First-principles data

An O atom (bonded to 2 In, 1 Ga and 1 Zn; 3.47 Å from the defect) at an O vacancy holding two H (charge +2; as one H on metal and a hydroxyl; the missing O was bonded to 1 In, 1 Ga and 1 Zn; nearest metals Zn at 1.9 Å, Ga at 2.0 Å, In at 2.5 Å, Ga at 2.7 Å and Ga at 3.1 Å) in amorphous-phase InGaZnO$_4$ was studied in LAK on r2SCAN geometries (remark: such values missed their lab check; a learned potential made the glass), where its ¹⁷O QCC (C_Q) equals -2.78 MHz.